Computed values

As measured, bulk WRh (phase not stated) has a band gap of 0 eV (a metal, no gap). MS-PBEl gives WRh(110) (P4/mmm) (9.7 Å thick layer) a calculated Eg of 0.0 eV.

r2SCAN+rVV10 predicts that NbCoCuIn(110) (F4̄3m) (4.3 Å thick layer) has a calculated Eg of 0.0 eV.

PBEsol predicts that RhPd₄Zn₅ (P4/mmm) has a volume per atom of 14 Å³ per atom.

r²SCAN gives ordered In₀.₅Ga₀.₅O(112̄0) (R3̄m) (9.0 Å thick layer) a surface energy σ of 1.3 J/m².

r²SCAN gives the (010) surface of Ti3InN (C2/m) (8.3 Å film) an average nearest-neighbor distance of 2.201 angstrom, a distance between the top and bottom atomic planes of the slab of 6.653 angstrom and a closest atom–atom distance of 1.994 angstrom.

PBEsol predicts that Ta₂MoMn (P4/mmm) has a compression modulus of 248 GPa.

r²SCAN gives Bi substituting for Hg in CdHgZn2Te4 (Cm) (1 in 4) a substitution energy of 1.5 eV.

PBEsol predicts that Ca₅Ir₃S₉O₃ (P6̄2m) has an elastic constant C44 of 36.11 GPa, a Γ-point frequency of the computational cell's topmost phonon branch of 492.5 cm^-1 and a largest atomic spin magnetic moment of 0.059 Bohr magnetons.

PBEsol predicts that FrGaSSe(100) (P1̄) (11.1 Å thick layer) has a calculated minimum direct energy gap of 2.319 eV.

PBEsol+SOC gives RhPdNiAl(110) (F4̄3m) (6.3 Å thick layer) a magnetic moment per atom of 0.3 μB per atom.

rVV10 gives a two-dimensional crystal of CoSeBr (C2/m) (thickness of 4 layers) an E_vac − E_CBM of 5.0 eV.

HSE06 predicts that Zr₄NbC₄(001) (I4/m) (7.0 Å thick layer) has a density of electronic states g(E) within roughly 0.2 eV on either side of the Fermi level of 0.324 states/eV per atom.